Calculated properties

| Formula | Space group | Case | Theory | Remark | Result |
|---|---|---|---|---|---|
| 4H-SiC | P6<sub>3</sub>mc, no. 186 | Ru hopping between interstitial positions, path: the lowest for long-range travel within one plane, charge 0 | GGA-PBEsol | not checked against measurements | migration barrier 1.63 eV |
| HfO2 | Pca21 | V migration by the interstitial mechanism, path: the lowest for long-range travel along one line, charge +2 | HSE06 hybrid DFT | depends on the cell's size; not checked against measurements | migration barrier 3.13 eV; migration volume (positive if pressure raises the barrier) -3.6 Å³ |
| HfB<sub>2</sub> | P6/mmm, no. 191 | vacancy-mediated Ru diffusion, substitutional on the Hf site, paired with V_Hf | PBEsol on r2SCAN geometries | not checked against measurements; a lower path may be missing; activation energies built on it missed their lab check | migration barrier (within the (001) plane) 5.69 eV; top of the highest hop in which the guest moves (above the lowest guest-vacancy pair) 4.31 eV |
| hexagonal La2O3 | P-3m1 | H migration by the interstitial mechanism, path: the lowest for long-range travel within one plane, charge -1 | r2SCAN meta-GGA | not checked against measurements | migration barrier 1.30 eV; migration volume (positive if pressure raises the barrier) 11.6 Å³; slope of the migration barrier with tensile biaxial strain in the (001) plane 62 meV/%; slope of the migration barrier with tensile strain under uniaxial stress along [100] (minimum over orientations) -83 meV/%; slope of the migration barrier with tensile strain under uniaxial stress along [100] (maximum over orientations) 60 meV/% |
| wurtzite BeO | - | Cl hopping between interstitial positions, path: the lowest for long-range travel, charge -1 | GGA-PBEsol | not checked against measurements | migration barrier 1.84 eV |
| C | Fd-3m, no. 227 | Pd hopping between interstitial positions, path: the lowest for long-range travel, charge 0 | HSE06 hybrid DFT | - | migration barrier 3.99 eV |
| Ir | Fm-3m, no. 225 | vacancy-mediated Co diffusion, substitutional on the Ir site, paired with V_Ir | RPBE on r2SCAN geometries | not checked against measurements | migration barrier (in all three dimensions) 2.20 eV; top of the highest hop in which the guest moves (above the lowest guest-vacancy pair) 1.33 eV; solute-vacancy binding energy (positive if they attract) -0.04 eV |
| C54-TiSi<sub>2</sub> | - | v<sub>Si</sub>-mediated Ge<sub>Si</sub> diffusion, path: the lowest for long-range travel along one line | r2SCAN meta-GGA | not checked against measurements | migration barrier 0.79 eV |
| β-Si3N4 | P63/m | La migration by the interstitial mechanism, path: the lowest for long-range travel along one line, charge +3 | HSE06 hybrid DFT | not checked against measurements | migration barrier 0.32 eV; migration volume (positive if pressure raises the barrier) -0.2 Å³; slope of the migration barrier with tensile biaxial strain in the (001) plane -23 meV/%; slope of the migration barrier with tensile strain under uniaxial stress along [100] -7 meV/% |
| diffusion of the Rh self-interstitial in bulk CsCl-type RhAl | - | - | r2SCAN meta-GGA | not checked against measurements | migration barrier 0.55 eV |
| Mo<sub>2</sub>N | I4<sub>1</sub>/amd, no. 141 | vacancy-mediated Si diffusion, substitutional on the Mo site, paired with V_Mo | HSE06 on r2SCAN geometries | not checked against measurements; the host's order may not be its lowest; the perfect host can distort, which makes this less sure; a hybrid on so coarse a k-mesh is unreliable in a metal; activation energies built on it missed their lab check | migration barrier (in all three dimensions) 2.32 eV; top of the highest hop in which the guest moves (above the lowest guest-vacancy pair) 2.32 eV |
| Ti<sub>2</sub>AlN | P6<sub>3</sub>/mmc, no. 194 | Co hopping between interstitial positions | RPBE on r2SCAN geometries | not checked against measurements | migration barrier (within the (001) plane) 0.37 eV; upper bound on the migration barrier (in all three dimensions) 4.94 eV; solution energy at the highest saddle (against bulk Co) 1.62 eV |
| NiAl | Pm-3m, no. 221 | vacancy-mediated Li diffusion, substitutional on the Ni site, paired with V_Ni | r2SCAN meta-GGA | not checked against measurements; an upper bound; activation energies built on it missed their lab check | migration barrier (in all three dimensions) 2.87 eV; top of the highest hop in which the guest moves (above the lowest guest-vacancy pair) 1.84 eV |
| Ti<sub>2</sub>N | P4<sub>2</sub>/mnm, no. 136 | Si hopping between interstitial positions | r2SCAN meta-GGA | not checked against measurements; a lower, disordered structure isn't counted | migration barrier (along [001]) 0.36 eV; migration barrier (in all three dimensions) 2.40 eV; solution energy at the highest saddle (against bulk Si) 3.41 eV; energy of the true interstitial above the lowest form, where it takes a host atom's site 0.18 eV; migration barrier as a true interstitial, never resting on a host atom's site 0.18 eV |
| TiAlN<sub>2</sub> | I4<sub>1</sub>/amd, no. 141 | vacancy-mediated Si diffusion, alloy with ordered site occupancy, diffusing atom at a N lattice site, forming a pair with a missing N atom | RPBE on r2SCAN geometries | not checked against measurements; activation energies built on it missed their lab check | migration barrier (in all three dimensions) 3.09 eV; top of the highest hop in which the guest moves (above the lowest guest-vacancy pair) 1.15 eV |
| TaSi2 | P6222 | Cu migration by the vacancy mechanism, on Si's site, paired with a vacancy of Si | PBEsol on r2SCAN geometries | not checked against measurements; activation energies built on it missed their lab check | migration barrier (in all three dimensions) 1.06 eV; top of the highest hop in which the guest moves (above the lowest guest-vacancy pair) 1.08 eV |